When the Σ59 (553)[1-10] symmetric tilt grain boundary in rock-salt TiC is calculated with RPBE (remark: not checked against measurements), the work of separation, W_sep is 4.32 J/m².
When the ligand transfer F* + Si(CH3)4 → CH3* + SiF(CH3)3, which hands CH3 to a top Ga atom (originally bonded to 5 F) on GaF3(01-12) surface at its five-coordinated site (surface unit cell of 2.01 nm²) is calculated with RPBE//r²SCAN+rVV10 (remark: not checked against measurements), the adsorption energy before reaction (negative if bound) is 0.08 eV, the reaction energy from the separated reactants to the separated products is 0.01 eV, the reaction energy from the separated reactants to the adsorbed products, before desorption is -0.20 eV and the ΔE_des of the gaseous product is 0.21 eV.